Calculated properties

At the r2SCAN on r2SCAN+rVV10 geometries level, a C atom (in C4H10N; bonded to 2 H, N and C; one of 2 alike) of reacted Ta(NtBu)(NEt2)3 (split into C12H29N3Ta (on O and Zr) and C4H10N (on Zr)) on bare m-ZrO$_2$($\bar{1}$11) surface (surface coverage 0.56 nm⁻²) (remark: other products may be lower) shows a ground-state Bader charge of C of 0.44 e, a final-state partial charge on C from Bader analysis, including the charge of the core hole of -0.72 e, a number of electrons gained by the adsorbate on core-hole formation from Bader analysis, which overestimates the charge transfer of 0.20 and a range of initial-state C 1s core-level shifts among like atoms (max − min) of 0.06 eV.
According to r2SCAN on r2SCAN+rVV10 geometries, a C atom (in C5HF6O2; bonded to H and 2 C) of reacted hexafluoroacetylacetone (enol) (split into C5HF6O2 (on In) and H (on O)) on fluorinated bixbyite-type In$_2$O$_3$(111) with 3.4 F atoms/nm² in bridge sites (surface coverage 0.56 nm⁻²) (remark: other products may be lower) has a ground-state Bader charge of C of 0.18 e, a final-state partial charge on C from Bader analysis, including the charge of the core hole of -1.22 e and a number of electrons gained by the adsorbate on core-hole formation from Bader analysis, which overestimates the charge transfer of 0.16.
According to r2SCAN on r2SCAN+rVV10 geometries, a C atom (bonded to H and 2 O) of intact adsorbed HCOOH on hydroxylated monoclinic HfO2(-111), with 2.3 terminal OH, 2.3 bridging OH and 2.3 H2O per nm² (coverage 0.76 per nm²) (remark: at best metastable, as a reacted form is lower) has a ground-state Bader charge of C of 1.65 e.
At the r2SCAN level, P on C's site next to Sc on Si's site in 4H-SiC (space group P63mc) (4H polytype, charge 0, on the C site with 4 Si at 1.89 Å and the Si site with 4 C at 1.88 to 1.89 Å) shows an average net Bader charge of 3 carbon atoms at a distance of 2.4 Å from the defect centre of -2.62 e, an average net Bader charge of 3 silicon atoms at a distance of 2.8 Å from the defect centre of 2.65 e, an average net Bader charge of 4 carbon atoms at a distance of 3.4 Å from the defect centre of -2.74 e, a net Bader charge of one carbon atom located 3.6 Å from the centre of the defect of -2.65 e, an average net Bader charge of 3 silicon atoms at a distance of 3.6 Å from the defect centre of 2.71 e and a net Bader charge of one silicon atom located 4.5 Å from the centre of the defect of 2.72 e.
At the r2SCAN on r2SCAN+rVV10 geometries level, a C atom (in C9H17N2Zr; bonded to H, 2 C and Zr; one of 5 alike) of reacted ZrCp(NMe2)3 (split into C9H17FN2Zr (with F from the slab, with no bond to the surface) and C2H6N (on Si)) on (101)-oriented α-cristobalite SiO$_2$ with 4.9 × 10¹⁴ surface F atoms/cm² (surface coverage 0.61 nm⁻²) (remark: other products may be lower) shows a ground-state Bader charge of C of -0.22 e, a final-state partial charge on C from Bader analysis, including the charge of the core hole of -1.28 e, a number of electrons gained by the adsorbate on core-hole formation from Bader analysis, which overestimates the charge transfer of 0.07 and a range of initial-state C 1s core-level shifts among like atoms (max − min) of 0.17 eV.